First-principles data

- β-GaS: DD-RSH-CAM calculated maximum gap around the Fermi energy 2.621 eV, calculated occupied-unoccupied gap 2.621 eV [measured: band gap = 2.5 eV]
- HfZr3S7Se (space group P3m1), neutral selenium-on-sulfur antisite defect (Se_{S}) (site 3 of 7), 36-atom simulation cell: TASK calculated maximum gap around the Fermi energy 1.219 eV, calculated occupied-unoccupied gap 1.219 eV
- Bi2O2ClBr (space group P4mm), bismuth-site hafnium (Hf_{Bi}) (site 2 of 2), substituted fraction x = 1/8: rev-vdW-DF2 calculated maximum gap around the Fermi energy 2.512 eV, calculated occupied-unoccupied gap 0.000 eV
- Ba5CrN5 (space group C2/m): HSE06 calculated maximum gap around the Fermi energy 0.741 eV, calculated occupied-unoccupied gap 0.463 eV